According to DFT (r2SCAN), Y3Ni6Zn5 (Immm) has a bulk modulus of 109 GPa.